Task: estimate the HSE06 + spin-orbit coupling result for p-type transport in SrBa2B6O12 (space group R-3c, No. 167).
Answer: highest power factor over relaxation time (300 K) 15 ×10¹⁰ W/(m K² s), highest power factor over relaxation time (600 K) 17 ×10¹⁰ W/(m K² s) and highest power factor over relaxation time (900 K) 16 ×10¹⁰ W/(m K² s)